RPBE//rev-vdW-DF2 gives SiHN(CH3)2* on tetragonal MoSi2(110) (Mo/Si termination) (remark: the same calculation in rev-vdW-DF2 missed its lab check) a formation energy with CH4(g), NH3(g), SiH4(g) and H2(g) as reference species of 1.76 eV.